- ordered SrAu2Sn1.5Ge0.5 (P-4m2, #115): r2SCAN meta-GGA reflection dip wavelength λ_dip 440 nm, dip reflectance 45 %
- LiYAsH (P4/nmm, #129): r2SCAN meta-GGA formation energy from the elements -1.11 eV atom⁻¹
- ZnCoO3 (C2/c, #15): r²SCAN+U energy above the convex hull 164 meV per atom, mass density 5.73 g/cc
- Sc4IrPd2Ag (R-3m, #166): r2SCAN meta-GGA spectral extent of optical hyperbolicity 0.00 eV, average imaginary part of the interband relative permittivity (800–2500 nm) 33
- Zr2Co2Pd (P4/mbm, #127): r2SCAN meta-GGA shortest Co–Co bond length 2.35 Å, d_NN(Zr–Co) 2.58 Å, d_NN(Co–Pd) 2.79 Å
- BaSc2Sb2O (P4/mmm): r²SCAN+rVV10 unsigned quadrupole coupling constant (QCC) of Sc 18.9 MHz, maximum scandium nuclear quadrupole resonance (NQR) frequency 3.82 MHz, zz component of the Sb electric-field-gradient tensor in its principal axis system 6.56 ×10²¹ V/m², Sb-site field-gradient asymmetry parameter 0.00, unsigned quadrupole coupling constant (QCC) of Sb 86.2 MHz, maximum antimony nuclear quadrupole resonance (NQR) frequency 25.9 MHz
- yttrium hafnate pyrochlore: r²SCAN shifted to the HSE06 gap refractive index extrapolated to infinite wavelength 1.99, optical permittivity ε_opt 3.94, n(589 nm) 2.02, Abbe number 46, direct-transition absorption onset at α = 1 × 10⁴ cm⁻¹ 5.71 eV, theoretical absorption edge offset above E_g 0.91 eV
- Hf6NiSn2 (P-62m, #189): r2SCAN meta-GGA reflection dip wavelength λ_dip 430 nm, dip reflectance 42 %
- LuOAt (P4/nmm, #129): r²SCAN+rVV10 zz component of the Lu electric-field-gradient tensor in its principal axis system 21.9 ×10²¹ V/m², Lu-site field-gradient asymmetry parameter 0.00, unsigned quadrupole coupling constant (QCC) of Lu 1852 MHz, maximum lutetium nuclear quadrupole resonance (NQR) frequency 397 MHz, zz component of the O electric-field-gradient tensor in its principal axis system 0.27 ×10²¹ V/m², O-site field-gradient asymmetry parameter 0.00
- PdV2S4 (P-1): r2SCAN meta-GGA number of electrons in occupied 4d states per Pd atom 8.9, centroid of the occupied Pd 4d PDOS (E_VBM = 0) -2.94 eV, number of electrons in occupied 3d states per V atom 3.7, centroid of the occupied V 3d PDOS (E_VBM = 0) -2.15 eV, number of electrons in occupied 3p states per S atom 4.6, centroid of the occupied S 3p PDOS (E_VBM = 0) -3.70 eV
- ZrNb2Ge2 (P4/mbm, #127): r2SCAN meta-GGA average QTAIM charge of Zr 1.21 e, average QTAIM charge of Nb 0.64 e, average QTAIM charge of Ge -1.25 e
- double perovskite NiMnIn2O6: r²SCAN+U valence band edge splitting ΔE_v between spin channels 0.64 eV, energy of the other spin channel's band edge above the conduction band minimum 0.48 eV
- Cs2(N3)Cl (P4/mbm): r²SCAN+rVV10 theoretical energy band gap 4.32 eV
- La2Sc2BiSb (I4mm, #107): r²SCAN+rVV10 bulk modulus K 62 GPa
- HfTiMn (Imma, #74): r2SCAN meta-GGA magnetisation μ_0M 0.22 T, P(E_F) -41 %
- MoMnB2 (Amm2, #38): r2SCAN meta-GGA ⟨V_Bader⟩(Mo) 12.6 Å^3, ⟨V_Bader⟩(Mn) 9.3 Å^3, ⟨V_Bader⟩(B) 8.2 Å^3
- Y4Pd15Bi (P4/mmm, #123): r2SCAN meta-GGA number of electrons in occupied 4d states per Y atom 2.0, occupied Y 4d band centre relative to E_F -2.80 eV, number of electrons in occupied 4d states per Pd atom 9.3, occupied Pd 4d band centre relative to E_F -2.63 eV, number of electrons in occupied 6s states per Bi atom 1.7, occupied Bi 6s band centre relative to E_F -11.32 eV
- CaCuRhF6 (P42nm, #102): r2SCAN meta-GGA bulk modulus K 87 GPa
- CrWMoO6 (P-31c): r²SCAN+U magnetisation μ_0M 0.70 T
- Fe2Ni5Al (I4/mmm, #139): r2SCAN meta-GGA bulk modulus K 193 GPa
- Sc4CoPt3 (Pmmm, #47): r²SCAN+SOC Co orbital magnetic moment (spin quantization axis along c) 0.051 μ_B, Co orbital magnetic moment (spin quantization axis along b) 0.050 μ_B
- CdCoBr4 (C2221): r²SCAN+U+rVV10 shifted to the HSE06 gap refractive index extrapolated to infinite wavelength 1.90, optical permittivity ε_opt 3.61, n(589 nm) 1.96, static electronic birefringence 0.065, Δn(589 nm) 0.072, Abbe number 22
- YScMg2Au4 (R-3m, #166): r2SCAN meta-GGA spectral extent of optical hyperbolicity 0.00 eV, average imaginary part of the interband relative permittivity (800–2500 nm) 27
- Mo2Rh5Pt (Amm2, #38): r2SCAN meta-GGA (remark: metallic, and in good metals electrons carry most of the heat) K/μ 2.27, speed of longitudinal sound waves 5.96 km/s, transverse speed of sound 3.14 km/s, mean acoustic wave velocity 3.51 km/s, θ_D 432 K, minimum lattice thermal conductivity 1.2 W/m-K
- Y4HfZn5 (P4/mmm, #123): r2SCAN meta-GGA imaginary dielectric function ε_2 (interband only) at 0.5 eV 35, imaginary dielectric function ε_2 (interband only) at 0.75 eV 15, imaginary dielectric function ε_2 (interband only) at 1 eV 15, imaginary dielectric function ε_2 (interband only) at 1.25 eV 19, imaginary dielectric function ε_2 (interband only) at 1.5 eV 22, imaginary dielectric function ε_2 (interband only) at 2 eV 18
- ReBe22 (Fd-3m, #227): r2SCAN meta-GGA real part of the dielectric function at 633 nm 0.48, imaginary permittivity ε″ at 633 nm 22
- Ti4Ru3Zn (Pmmm, #47): r2SCAN meta-GGA average QTAIM charge of Ti 1.39 e, average QTAIM charge of Ru -1.58 e, average QTAIM charge of Zn -0.82 e
- Sr2Ag2IrO6 (C2/m, #12): r2SCAN meta-GGA maximum spin moment within an atomic sphere 1.09 μ_B
- WPd3Cu2 (P4/mmm, #123): r2SCAN meta-GGA modulus of elasticity in shear 78.3 GPa, Young's modulus (Y) 208 GPa, negative ratio of transverse to axial strain 0.33, mass density 12.6 g/cc, bulk modulus B 200 GPa, universal elastic anisotropy index 1.3
- Sr3CoPtO6 (C2/c, #15): r²SCAN+U total magnetic moment per atom 0.27 μ_B/atom
- Sc4Ni2Ir (R-3m, #166): r2SCAN meta-GGA zz component of the Ni electric-field-gradient tensor in its principal axis system -1.24 ×10²¹ V/m², Ni-site field-gradient asymmetry parameter 0.00, unsigned quadrupole coupling constant (QCC) of Ni 4.85 MHz, maximum nickel nuclear quadrupole resonance (NQR) frequency 2.43 MHz
- MnTaO4 (P2/c, #13): r²SCAN+U number of electrons in occupied 3d states per Mn atom 4.9, centroid of the occupied Mn 3d PDOS (E_VBM = 0) -3.93 eV, number of electrons in occupied 5d states per Ta atom 2.3, centroid of the occupied Ta 5d PDOS (E_VBM = 0) -4.83 eV, number of electrons in occupied 2p states per O atom 5.0, centroid of the occupied O 2p PDOS (E_VBM = 0) -3.64 eV